[SevenNet-l3i5 (machine-learned potential)] ordered W₀.₇₅Mo₀.₂₅O₃ in I4mm, no. 107, +2.4% (001) biaxial strain: energy relative to the unstrained structure = 23.51 meV atom⁻¹, mean in-plane stress (negative in compression) = 10.59 GPa
[PBE] NbS₆W₂, 2D sheet, uniaxial ε = +2.4% along the shortest lattice translation: vacuum work function = 5.85 eV
[PET-MAD-S 1.6+D3(BJ) (machine-learned potential)] Al₅As₃GaSb₃ in Pm, no. 6, uniaxial strain ∥ [001]: +0.5%: volume per atom = 25.7 Å3/atom
[r²SCAN] O₉Pb₃TiZr₂ in Amm2, no. 38, -1.5% (100) biaxial strain: calculated energy band gap = 3.05 eV
[PBEsol] Cr4GaSiC2 in P-6m2: theoretical density = 6.508 g/cm³, average nearest-neighbor distance ⟨dNN⟩ = 2.097 angstrom, unit-cell parameter a = 2.837 angstrom, unit cell dimension c = 12.07 angstrom, mean Si-site bond distance (CN = 12) = 2.660 angstrom
[PBE0@PBE] H₂O₃PRbTe in Cm, no. 8, with the lattice vectors of KH₂PO₃Te: calculated energy band gap = 4.92 eV
[rigid-ion Morse (force field)] ordered Mg₀.₅Zn₀.₅SiO₃ in R3, no. 146: Hill-averaged shear modulus GH = 78.41 GPa, polycrystalline Young's modulus (Hill) = 207.3 GPa, elastic stiffness constant C11 = 369.4 GPa, elastic stiffness constant C12 = 160.0 GPa, elastic stiffness constant C13 = 82.23 GPa, elastic stiffness constant C33 = 364.1 GPa
[GLLB-SC] ordered CdS₀.₇₅Se₀.₂₅ in P3m1, no. 156: calculated energy band gap = 1.73 eV
[HSE06] 2H-LiNbS₂, uniaxial strain ∥ [11-20]: -3.6%: calculated energy band gap = 1.20 eV
[PBE] ordered Ge₀.₅₆₂₅Si₀.₄₃₇₅ in P3m1, no. 156, +1.5% (10-10) biaxial strain: volume per atom = 22.7 Å3/atom
[CHGNet 0.3.0 (machine-learned potential)] LaPd₂Si₂ in I4/mmm, no. 139, +1.5% (001) biaxial strain: energy relative to the unstrained structure = 2.230 meV atom⁻¹, mean in-plane stress (negative in compression) = 1.120 GPa
[PBEsol] FeAl2O4 in Fd-3m, +2.25% biaxial strain in the (001) plane: magnetic moment per atom = 0.00 μB/atom